triclinic Ni3(AsO4)2 in P-1, at 600 K; r2SCAN+U; frequency ω at which the normalized cumulative κL of 100 nm grains reaches 50% 95 1/cm; frequency ω at which the normalized cumulative κL of 100 nm grains reaches 90% 256 1/cm
β-TiBr3, at 300 K; r2SCAN+U+rVV10; frequency ω at which the normalized cumulative κL of 100 nm grains reaches 50% 70 1/cm; frequency ω at which the normalized cumulative κL of 100 nm grains reaches 90% 229 1/cm
monoclinic NaYP2O7 in P21, at 300 K; r2SCAN; frequency ω at which the normalized cumulative κL of 100 nm grains reaches 50% 68 1/cm; frequency ω at which the normalized cumulative κL of 100 nm grains reaches 90% 397 1/cm
huntite-type NdFe3(BO3)4, at 300 K; r2SCAN+U; frequency ω at which the normalized cumulative κL of 100 nm grains reaches 50% 94 1/cm; frequency ω at which the normalized cumulative κL of 100 nm grains reaches 90% 236 1/cm
KMoO2(AsO4) in Pnma, at 300 K; r2SCAN; frequency ω at which the normalized cumulative κL of 100 nm grains reaches 50% 78 1/cm; frequency ω at which the normalized cumulative κL of 100 nm grains reaches 90% 324 1/cm
Sr2MnSbO6 in I4/m, at 600 K; r2SCAN+U; frequency ω at which the normalized cumulative κL of 100 nm grains reaches 50% 86 1/cm; frequency ω at which the normalized cumulative κL of 100 nm grains reaches 90% 397 1/cm
monoclinic ZnMnSi2O6 in C2/c, at 600 K; r2SCAN+U; frequency ω at which the normalized cumulative κL of 100 nm grains reaches 50% 87 1/cm; frequency ω at which the normalized cumulative κL of 100 nm grains reaches 90% 681 1/cm
triclinic Ca2Mo3O8 in P-1, at 600 K; r2SCAN+U; frequency ω at which the normalized cumulative κL of 100 nm grains reaches 50% 82 1/cm; frequency ω at which the normalized cumulative κL of 100 nm grains reaches 90% 236 1/cm
orthorhombic YAsS3 in Ama2, at 600 K; r2SCAN+rVV10; frequency ω at which the normalized cumulative κL of 100 nm grains reaches 50% 41 1/cm; frequency ω at which the normalized cumulative κL of 100 nm grains reaches 90% 159 1/cm
alpha-Na2PtO3, at 600 K; r2SCAN; frequency ω at which the normalized cumulative κL of 100 nm grains reaches 50% 90 1/cm; frequency ω at which the normalized cumulative κL of 100 nm grains reaches 90% 189 1/cm
cotunnite-type CaH2 in Pnma, at 600 K; r2SCAN; frequency ω at which the normalized cumulative κL of 100 nm grains reaches 50% 129 1/cm; frequency ω at which the normalized cumulative κL of 100 nm grains reaches 90% 226 1/cm
YVOSe2 in C2/m, at 600 K; r2SCAN; frequency ω at which the normalized cumulative κL of 100 nm grains reaches 50% 69 1/cm; frequency ω at which the normalized cumulative κL of 100 nm grains reaches 90% 166 1/cm
delta-GeS2 in I41/acd, at 600 K; r2SCAN+rVV10; frequency ω at which the normalized cumulative κL of 100 nm grains reaches 50% 36 1/cm; frequency ω at which the normalized cumulative κL of 100 nm grains reaches 90% 110 1/cm
rhombohedral NaCrSeS in R3m, at 600 K; r2SCAN; frequency ω at which the normalized cumulative κL of 100 nm grains reaches 50% 93 1/cm; frequency ω at which the normalized cumulative κL of 100 nm grains reaches 90% 169 1/cm
monoclinic NbO2 in P21/c, at 300 K; r2SCAN; frequency ω at which the normalized cumulative κL of 100 nm grains reaches 50% 108 1/cm; frequency ω at which the normalized cumulative κL of 100 nm grains reaches 90% 293 1/cm
SrNi3(CO3)4 in R32, at 600 K; r2SCAN+U; frequency ω at which the normalized cumulative κL of 100 nm grains reaches 50% 92 1/cm; frequency ω at which the normalized cumulative κL of 100 nm grains reaches 90% 225 1/cm
monoclinic CrSnO4 in P21/c, at 600 K; r2SCAN+U; frequency ω at which the normalized cumulative κL of 100 nm grains reaches 50% 102 1/cm; frequency ω at which the normalized cumulative κL of 100 nm grains reaches 90% 313 1/cm
orthorhombic BiCuSnS4 in Imma, at 300 K; r2SCAN; frequency ω at which the normalized cumulative κL of 100 nm grains reaches 50% 35 1/cm; frequency ω at which the normalized cumulative κL of 100 nm grains reaches 90% 171 1/cm
Sr3P2S8 in R-3c, at 300 K; r2SCAN+rVV10; frequency ω at which the normalized cumulative κL of 100 nm grains reaches 50% 39 1/cm; frequency ω at which the normalized cumulative κL of 100 nm grains reaches 90% 137 1/cm
hexagonal InTa7O19 in P-6c2, at 300 K; r2SCAN; frequency ω at which the normalized cumulative κL of 100 nm grains reaches 50% 87 1/cm; frequency ω at which the normalized cumulative κL of 100 nm grains reaches 90% 459 1/cm
double perovskite Ca2InSbO6, at 300 K; r2SCAN; frequency ω at which the normalized cumulative κL of 100 nm grains reaches 50% 82 1/cm; frequency ω at which the normalized cumulative κL of 100 nm grains reaches 90% 289 1/cm
rhombohedral KLuO2 in R-3m, at 300 K; r2SCAN; frequency ω at which the normalized cumulative κL of 100 nm grains reaches 50% 107 1/cm; frequency ω at which the normalized cumulative κL of 100 nm grains reaches 90% 172 1/cm
orthorhombic SrNbO3, at 300 K; r2SCAN; frequency ω at which the normalized cumulative κL of 100 nm grains reaches 50% 161 1/cm; frequency ω at which the normalized cumulative κL of 100 nm grains reaches 90% 405 1/cm
orthorhombic Rb2CuVS4 in Fddd, at 300 K; r2SCAN+rVV10; frequency ω at which the normalized cumulative κL of 100 nm grains reaches 50% 47 1/cm; frequency ω at which the normalized cumulative κL of 100 nm grains reaches 90% 153 1/cm
Cu2O(SeO3) in P21/c, at 300 K; r2SCAN; frequency ω at which the normalized cumulative κL of 100 nm grains reaches 50% 56 1/cm; frequency ω at which the normalized cumulative κL of 100 nm grains reaches 90% 213 1/cm
orthorhombic MgAlON in Pca21, at 600 K; r2SCAN; frequency ω at which the normalized cumulative κL of 100 nm grains reaches 50% 196 1/cm; frequency ω at which the normalized cumulative κL of 100 nm grains reaches 90% 398 1/cm
trigonal BaMnIrO6 in P312, at 600 K; r2SCAN+U; frequency ω at which the normalized cumulative κL of 100 nm grains reaches 50% 63 1/cm; frequency ω at which the normalized cumulative κL of 100 nm grains reaches 90% 229 1/cm
orthorhombic CaTe2O5 in Pbcn, at 300 K; r2SCAN; frequency ω at which the normalized cumulative κL of 100 nm grains reaches 50% 44 1/cm; frequency ω at which the normalized cumulative κL of 100 nm grains reaches 90% 247 1/cm
tetragonal Zn3CoFe8O16 in P-4m2, at 600 K; r2SCAN+U; frequency ω at which the normalized cumulative κL of 100 nm grains reaches 50% 82 1/cm; frequency ω at which the normalized cumulative κL of 100 nm grains reaches 90% 229 1/cm
KTbGeS4 in P21, at 300 K; r2SCAN+rVV10; frequency ω at which the normalized cumulative κL of 100 nm grains reaches 50% 39 1/cm; frequency ω at which the normalized cumulative κL of 100 nm grains reaches 90% 134 1/cm
ZnAl2Se3S in P1, at 300 K; r2SCAN; frequency ω at which the normalized cumulative κL of 100 nm grains reaches 50% 56 1/cm; frequency ω at which the normalized cumulative κL of 100 nm grains reaches 90% 111 1/cm
monoclinic SrCoP2O7 in P21/c, at 300 K; r2SCAN+U; frequency ω at which the normalized cumulative κL of 100 nm grains reaches 50% 62 1/cm; frequency ω at which the normalized cumulative κL of 100 nm grains reaches 90% 161 1/cm